crystal  symmetry  case  functional  result
KRb₂Ag₃O₆  C2/m, monoclinic  ordered C2/m structure with 67% unlike-atom pairs  DFT-PBEsol  me* 0.70 m0
NaCdF3  Pm-3m  -  DFT-r2SCAN  strong-absorption onset (α = 10 μm⁻¹) 5.490 eV; reflectivity at 589 nm 3.037 %; index of refraction at 589 nm 1.422; k at 589 nm 0.000; index of refraction at 193 nm 1.532; k at 193 nm 0.394